Calculated properties

crystal, symmetry, case, functional, result
BeHg₃Te₄, Amm2, "I replacing Te (ITe) (next to 1 Be and 3 Hg), 1/16 substitution", HSE06, calculated maximum bandgap in the neighbourhood of the Fermi energy 0.564 eV; calculated energy gap between occupied and unoccupied states 0.000 eV
BaSr3Pd4Te4, C2, -, MACE-MPA-0 (machine-learned potential), cell volume per atom 29 Å^3/atom
CaLaPdAu, F-43m, -, PBEsol, cell volume per atom 23 Å^3/atom
SrY2Al9, R-3m, "neutral Al vacancy (site 1 of 3), 48-atom cell", r²SCAN, mean radial displacement of the defect's first coordination shell (positive outward) -0.098 angstrom; largest displacement of a host atom 0.102 angstrom